Within harmonic transition-state theory on optB88-vdW//rev-vdW-DF2, the surface reaction Ru(cyclo[CH2CHCHCHCHCH])_ads → Ru_ads + cyclo[CH2CHCHCHCHCH]_ads on Ru(10-15) (remark: the same calculation in rev-vdW-DF2 missed its lab check on barriers; DFT didn't follow the whole path) is found to have a decadic logarithm of the forward rate coefficient in s⁻¹ at 200 °C of 1.3, a decadic logarithm of the forward rate coefficient in s⁻¹ at 300 °C of 3.3, a decadic logarithm of the forward rate coefficient in s⁻¹ at 400 °C of 4.6 and a log10 of the backward rate constant in site⁻¹ s⁻¹ at 300 °C and unit coverages of 3.1.

the elementary step Mo(C2H5)F3* + * → MoF3* + C2H5* on Mo(110) was studied in harmonic transition-state theory on optB88-vdW//rev-vdW-DF2 (remark: the same calculation in rev-vdW-DF2 missed its lab check on barriers), where its decadic logarithm of the forward rate coefficient in s⁻¹ at 200 °C equals 8.3, its decadic logarithm of the forward rate coefficient in s⁻¹ at 300 °C equals 9.1, its decadic logarithm of the forward rate coefficient in s⁻¹ at 400 °C equals 9.8 and its log10 of the backward rate constant in site⁻¹ s⁻¹ at 300 °C and unit coverages equals 7.3.

Within harmonic transition-state theory on optB88-vdW//rev-vdW-DF2, the surface reaction SiHN(CH3)2_ads → N(CH3)2_ads + SiH_ads on tetragonal MoSi2(112), Si termination (remark: the same calculation in rev-vdW-DF2 missed its lab check on barriers; the surface itself rearranges) is found to have a decadic logarithm of the forward rate coefficient in s⁻¹ at 200 °C of 12.5, a decadic logarithm of the forward rate coefficient in s⁻¹ at 300 °C of 12.6, a decadic logarithm of the forward rate coefficient in s⁻¹ at 400 °C of 12.7 and a log10 of the backward rate constant in site⁻¹ s⁻¹ at 300 °C and unit coverages of 10.9.

the H-transfer step from adsorbed C2H5 to the Cu(111) surface, C2H5* → CH3CH* + H* was studied in harmonic transition-state theory on rev-vdW-DF2 (remark: this method missed its lab check on barriers), where its decadic logarithm of the forward rate coefficient in s⁻¹ at 200 °C equals 2.2, its decadic logarithm of the forward rate coefficient in s⁻¹ at 300 °C equals 4.0, its decadic logarithm of the forward rate coefficient in s⁻¹ at 400 °C equals 5.3 and its log10 of the backward rate constant in site⁻¹ s⁻¹ at 300 °C and unit coverages equals 8.9.

the reaction chd* → cyclo[CH2CHCHCHCHCH]* + H* on Ir(111) precovered with 11.6 F per nm² (1.03 nm² cell, chd: 1,3-cyclohexadiene) was studied in harmonic transition-state theory on rev-vdW-DF2 (remark: this method missed its lab check on clean surfaces' barriers; may be too fast, as any rise to the separated fragments isn't counted), where its decadic logarithm of the forward rate coefficient in s⁻¹ at 200 °C equals 9.6, its decadic logarithm of the forward rate coefficient in s⁻¹ at 300 °C equals 10.2 and its decadic logarithm of the forward rate coefficient in s⁻¹ at 400 °C equals 10.7.

Within harmonic transition-state theory on RPBE//rev-vdW-DF2, Rh–hfac bond cleavage on Rh(111) (Rh(hfac)(CO)2* → Rh(CO)2* + hfac*) (hfac: hexafluoroacetylacetonate) is found to have a decadic logarithm of the forward rate coefficient in s⁻¹ at 200 °C of 3.8, a decadic logarithm of the forward rate coefficient in s⁻¹ at 300 °C of 5.4, a decadic logarithm of the forward rate coefficient in s⁻¹ at 400 °C of 6.5, a log10 of the backward rate constant in site⁻¹ s⁻¹ at 300 °C and unit coverages of 6.3 and a log10 of the probability of reaction per surface impingement from the gas at 300 °C of -10.5.

the reaction SiCl3F* → SiCl2F* + Cl* on Ru/Si-terminated CsCl-type RuSi(110) was studied in harmonic transition-state theory on optB88-vdW//rev-vdW-DF2 (remark: the same calculation in rev-vdW-DF2 missed its lab check on barriers; DFT didn't follow the whole path), where its decadic logarithm of the forward rate coefficient in s⁻¹ at 200 °C equals 4.6, its decadic logarithm of the forward rate coefficient in s⁻¹ at 300 °C equals 5.9, its decadic logarithm of the forward rate coefficient in s⁻¹ at 400 °C equals 6.8, its log10 of the backward rate constant in site⁻¹ s⁻¹ at 300 °C and unit coverages equals -1.7 and its log10 of the probability of reaction per surface impingement from the gas at 300 °C equals -6.3.

Within harmonic transition-state theory on RPBE//rev-vdW-DF2, the reaction AlH3F* + TaF4* → TaHF4* + AlH2F* on Al-terminated Al3Ta(110) (remark: the saddle is mainly another motion than the bond's breaking) is found to have a log10 of the forward rate constant in s⁻¹ at 200 °C, per site at unit coverages of 9.9, a log10 of the forward rate constant in s⁻¹ at 300 °C, per site at unit coverages of 10.5, a log10 of the forward rate constant in s⁻¹ at 400 °C, per site at unit coverages of 11.0 and a log10 of the backward rate constant in site⁻¹ s⁻¹ at 300 °C and unit coverages of 9.3.